{"compound": "Ni2In2GaSnO8", "space_group": "Cm", "method": "r2SCAN", "remark": "the magnetic order is undecided", "net spin moment [μB/atom]": 0.26}
{"compound": "KBaNb2O6", "space_group": "Fm-3m", "method": "r2SCAN", "transport spin polarization (negative if minority spins dominate) [%]": 0.00, "ħω_p (minimum over directions) [eV]": 3.83, "intraband plasma frequency maximised over crystal directions [eV]": 3.83, "ρ0λ [10⁻¹⁶ Ω m²]": 21.1, "resistivity–mean free path product along the most favorable axis [10⁻¹⁶ Ω m²]": 21.1, "ρ0λ along the worst transport axis [10⁻¹⁶ Ω m²]": 21.1}
{"compound": "Dy6WO12", "space_group": "P2_1/c", "method": "r2SCAN", "volumetric mass density [g cm⁻³]": 8.71, "decomposition energy ΔEd (compound minus competing phases) [meV/atom]": 40}
{"compound": "Sr21Nd6O26", "space_group": "I4/mmm", "method": "r2SCAN", "bulk modulus B0 [GPa]": 97}